* baddeleyite (zirconia), zirconium vacancies, defect charge of -4: HSE06 (partly with r2SCAN force constants) + T-matrix (remark: not checked against measurements; the defect's scattering is probably a little low; a charged defect's resonance can depend on the cell's size; the change in the bonds probably reaches beyond the atoms calculated; the host's anharmonic force constants fit less well than usual; a lower structure may have been missed; this charge state may not be the stable one) lowest phonon scattering resonance frequency (sharp or broad) from phase-shift analysis 2.8 THz
* WNi4 (space group I4/m): PBEsol + Boltzmann transport (remark: the same calculation in r2SCAN missed its lab check) electron-phonon resistivity at 673 K along [100] 72.8 μΩ-cm, phonon-limited electrical resistivity along c at 673 K 46.7 μΩ-cm, directionally averaged electron-phonon resistivity at 673 K 61.3 μΩ-cm
* Nb_6/TiC(100) (clean surface), putative global minimum, unreacted with the surface: GGA-PBEsol (remark: the same calculation in r2SCAN+rVV10 missed its lab check; rests on an intact structure that is metastable against reacting with the surface) dissociation energy into adsorbed 3-atom and 3-atom clusters 2.00 eV
* Zn-doped GaAlAs2 (P-4m2, 6.25% of Ga sites substituted, 6.8×10²⁰ cm⁻³), ordered alloy supercell, periodic charge-neutral doping, pristine r2SCAN lattice constants, SOC not included: HSE06 on r2SCAN geometries (remark: not checked against measurements) hole Fermi energy (E_v − E_F) with the acceptors replaced by host atoms and their holes compensated by jellium 0.200 eV
* amorphous indium gallium oxide with an atomic In:Ga ratio of 1:5, O atom (neighbours Ga at 1.88 Å (which has 4 O), Ga at 1.98 Å (5 O), Ga at 2.18 Å (5 O)), pristine, quenched model 4, 1 eV broadening, energies calibrated against the measured ZnO peak: LAK with a full core hole on r2SCAN geometries (remark: such values missed their lab check; a learned potential made the glass) O K-edge absorption onset at a cross section of 0.25 Mb 532.01 eV, centre of gravity of the oxygen K-edge X-ray absorption spectrum over 528–548 eV 538.23 eV, oxygen K-edge absorption peak energy (1st of 3 peaks) 534.1 eV, energy position of oxygen K-edge XANES peak 2 of 3 535.4 eV, O K-edge photoabsorption peak location (no. 3 of 3) 539.9 eV
* tantalum adatom on iron (100): RPBE energy change when the adatom swaps with a surface atom -0.811 eV
* bond-breaking step Ru(CH2CHCHCH2)(CO)3* → Ru(CH2CHCHCH)(CO)3* + H* on hydrogen-precovered ruthenium (0001), 10.1 H nm⁻², cell cross-section 1.59 nm^2: harmonic transition-state theory on r2SCAN+rVV10//rev-vdW-DF2 (remark: the same calculation in rev-vdW-DF2 missed its lab check on clean surfaces' barriers; a ligand is bound by another atom than usual; the search may have missed a lower arrangement of the layer; may be too fast, as any rise to the separated fragments isn't counted) log10(k_f/s⁻¹) at 200 °C 8.0, log10(k_f/s⁻¹) at 300 °C 8.9, log10(k_f/s⁻¹) at 400 °C 9.6
* alpha-quartz silica, pair made of Sn replacing Si and Na in an interstitial position, charge 0, spin 1/2, about C1 symmetry, nucleus: O with 1 Si at 1.59 Å, 1 Sn at 2.03 Å and 1 Na at 2.19 Å, 2.03 Å from the atom with the most spin: HSE isotropic hyperfine parameter a for ¹⁷O -23.2 MHz, anisotropic part b of the ¹⁷O hyperfine interaction (A∥ = a_iso + 2b) -4.34 MHz, nuclear quadrupole coupling constant of ¹⁷O -5.10 MHz, EFG asymmetry parameter η 0.36, spin density integrated over the atom's Voronoi cell 0.026 electrons, site-projected net spin of s character (PAW sphere) 0.003 electrons
* In2O3 (Ia-3) with Br on 2.08% of the O sites (9.5×10²⁰ cm⁻³), periodic array of neutral dopants, at the undoped r2SCAN lattice, no spin-orbit coupling: r²SCAN (remark: not checked against measurements) band velocity at E_F normalised to the undoped value after correction for band folding by the dopant array 0.99, unfolded spectral weight at the Fermi wave vector k_F 97 %, projection of the band onto Br atoms at the Fermi surface 1.0 %, projected weight of the undoped band on the atom to be replaced, at the Fermi surface 0.9 %
* wurtzite aluminum nitride (space group P63mc, #186), pair made of Ga replacing Al and S replacing N, charge 0, spin 1/2, about Cs symmetry, nucleus: S with 3 Al at 2.21 to 2.25 Å and 1 Ga at 2.36 Å, part of the defect, 2.36 Å from the atom with the most spin: DD-PBE0 on HSE06 geometries (remark: the isotropic part lacks core polarization) ³³S Fermi contact hyperfine coupling -1.54 MHz, anisotropic ³³S hyperfine parameter b (A∥ = a + 2b) -0.14 MHz
* GeO2(110) (rutile, P4_2/mnm, clean surface), etch step SOCl2(g) → Cl (on 1 Ge) + SOCl (on 1 Ge and 1 O) (SOCl2 breaking its S-Cl bond), supercell cross-section 1.07 nm²: r2SCAN+rVV10 (remark: sensitive to the slab's thickness; charges from the smooth valence density) Bader charge on the reacting Ge in the TS 2.46 e, Bader charge on the reacting O in the TS -1.22 e, Bader charge on the reacting S in the TS 1.83 e, Bader charge on the reacting Cl in the TS -0.42 e
* monoclinic HfO2 (space group P21/c), Sn on Hf's site next to W on Hf's site, charge -1, spin 1/2, about C1 symmetry, nucleus: Hf with 7 O at 2.05 to 2.24 Å, 3.4 Å from the atom with the most spin: PBEsol on HSE06 geometries (remark: this charge is never the stable one; may be spin-contaminated) spin density integrated over the atom's Voronoi cell 0.006 electrons
* titanium adatom on silver (100): transition-state theory on RPBE with r2SCAN+rVV10's prefactor (remark: the same calculation in r2SCAN+rVV10 missed its lab check on barriers) single-path hopping rate in the most favourable direction at 25 °C 560 s⁻¹, single-path hopping rate in the most favourable direction at 100 °C 55000 s⁻¹, single-path hopping rate in the most favourable direction at 250 °C 1e+07 s⁻¹, single-path hopping rate in the most favourable direction at 400 °C 1.9e+08 s⁻¹
* cubic Mo (molybdenum) (space group Im-3m, #229), interstitial O paired with Cu substituting for Mo, 108-site supercell, pair distance 2.66 Å, no shared host neighbors, O coordinated to 5 Mo: r²SCAN relaxation volume change ΔV_rel on pairing 0.8 Å3, greatest distance moved by a host atom 0.34 Å, Bader charge on Cu -0.33 e, minimum Cu-Mo distance 2.62 Å, off-center displacement of Cu 0.20 Å, Bader charge on O -1.25 e
* wurtzite GaN (space group P63mc), B on Ga's site next to Mg on Ga's site, charge 0, spin 1/2, about C1 symmetry, nucleus: Ga with 4 N at 1.92 to 1.94 Å, 1.93 Å from the atom with the most spin: PBEsol on HSE06 geometries e²qQ/h for ⁶⁹Ga 9.61 MHz, spin density integrated over the atom's Voronoi cell -0.001 electrons
* 4H-silicon carbide, pair made of vanadium replacing Si and a vacancy on the C sublattice, 4H polytype, charge 0, spin 1/2, on the hexagonal site of C and the hexagonal site of Si, about Cs symmetry, nucleus: C with 3 Si at 1.86 to 1.89 Å and 1 V at 2.05 Å, 2.05 Å from the atom with the most spin: r2SCAN on HSE06 geometries spin density integrated over the atom's Voronoi cell -0.018 electrons